Within DD-PBE0 on HSE06 geometries, the V_{O}-Zr_{Hf} complex in monoclinic hafnium oxide (charge +1, spin 1/2, on the O site with 3 Hf at a mean 2.08 Å, about C1 symmetry, nucleus: O with 4 Hf at 2.10 to 2.29 Å, 6.01 Å from the atom with the most spin) is found to have an isotropic ¹⁷O hyperfine coupling a of -12.7 MHz, an axial ¹⁷O hyperfine coupling b (A∥ = a + 2b) of -1.41 MHz, a quadrupole coupling eQVzz/h of ¹⁷O of -1.04 MHz and a net spin on the atom (in its Voronoi cell) of 0.010 electrons.
A Mo_{Al} center in sapphire (alumina) (charge 0, spin 3/2, about C3 symmetry, nucleus: O with 3 Al at 1.84 to 2.02 Å and 1 Mo at 2.08 Å, 2.08 Å from the atom with the most spin, mean of 3 alike) was studied in DD-PBE0 on HSE06 geometries, where its isotropic ¹⁷O hyperfine coupling a equals -0.55 MHz, its axial ¹⁷O hyperfine coupling b (A∥ = a + 2b) equals 1.51 MHz, its quadrupole coupling eQVzz/h of ¹⁷O equals 2.44 MHz and its net spin on the atom (in its Voronoi cell) equals 0.068 electrons.
A Be_{Zr} center in baddeleyite (zirconia) (charge -1, spin 1/2, about C1 symmetry, nucleus: O with 3 Zr at 2.06 to 2.12 Å, 2.86 Å from the atom with the most spin) was studied in PBEsol on HSE06 geometries (remark: this charge is never the stable one), where its isotropic ¹⁷O hyperfine coupling a equals -3.91 MHz, its axial ¹⁷O hyperfine coupling b (A∥ = a + 2b) equals -3.79 MHz, its quadrupole coupling eQVzz/h of ¹⁷O equals -0.79 MHz and its net spin on the atom (in its Voronoi cell) equals 0.022 electrons.